RPBE run on TiN (titanium nitride) in Fm-3m, [110] tensile deformation with full transverse and shear relaxation finished: true stress at 1% tensile strain = 4.17 GPa, true stress at 2.5% tensile strain = 9.94 GPa, true stress at 5% tensile strain = 18.4 GPa, true stress at 7.5% tensile strain = 25.7 GPa, true stress at 10% tensile strain = 31.7 GPa, true stress at 12.5% tensile strain = 36.5 GPa
r2SCAN+rVV10//rev-vdW-DF2 run on cyclo[C(CH2CH3)(O)CHCHCHCH]_ads → cyclo[C(CH2CH3)(O)CCHCHCH]_ads + H_ads at the ruthenium (10-15) surface (remark: the same calculation in rev-vdW-DF2 missed its lab check) finished: Ea from the adsorbed reactant = 0.50 eV
r2SCAN+rVV10 run on N on S's site in free-standing monolayer PdS2 (pentagonal) (remark: a lower bound, as the guest's own compounds aren't counted; not checked against measurements) finished: formation energy in charge state 0, S-rich conditions, with N in equilibrium with N2 gas = 2.02 eV, formation energy in charge state 0, Pd-rich conditions, with N in equilibrium with N2 gas = 1.70 eV
RPBE//rev-vdW-DF2 run on CH4 adsorbed on the Mo(321) surface precovered with 5.4 × 10^14 C atoms/cm², surface cell area 1.11 nm² (remark: the same calculation in rev-vdW-DF2 missed its lab check on clean surfaces; the surface itself rearranges; the layer rearranges into a lower form than its reference; the layer has a lower arrangement that the search missed) finished: adsorption energy (negative values indicate binding) = -0.04 eV
ωB97M-V//ωB97X-D3(BJ) run on gaseous CF3CH2CHF (remark: not checked against measurements) finished: AEA = 0.80 eV
ωB97M(2)//PBE0-D3(BJ) run on gas-phase reaction ReBr → Re + Br (remark: a ground state's spin is unsure) finished: bond dissociation enthalpy at 298 K = 248.1 kJ mol⁻¹
r2SCAN on r2SCAN+rVV10 geometries run on hydrogenated a-SiC containing 42 atom % H (Si40C44H60 supercell), reaction Si-CH3 + H2O → Si-OH + CH4 of one molecule with one Si-CH3 bond, at one 1.88 Å bond picked for a low transition state, with the attacked Si bonded to 2 C and 2 Si, and the leaving C to 3 H and 1 Si at angles of 108°, 109° and 114° to the bond (remark: barely checked against measurements; the glass is a bond-switching model; probably about 0.2 eV too low, to judge by coupled cluster on molecules) finished: energy of the transition state with respect to the separated reactants (free molecule and glass) = 1.77 eV, reaction barrier measured from the molecule's most stable state beside the bond = 1.77 eV
ωB97M-V/SMD//B3LYP-D4 with no outer waters run on aqueous [SnF(OH)3]²⁻ ion, seesaw, S = 0 finished: energy of the highest occupied molecular orbital = -7.595 eV, energy of the lowest unoccupied molecular orbital (which may be diffuse) = 1.158 eV, ΔG_solv (implicit solvent) = -911.9 kJ mol⁻¹, molecular dipole moment referenced to the center of mass = 7.30 D